Calculated properties

| Compound | Symmetry | Method | Energy per atom referenced to the P3̄m1 structure [meV/atom] |
|---|---|---|---|
| ordered Si₀.₅Sn₀.₅ | P6₃mc | DFT-PBE | -38.84 |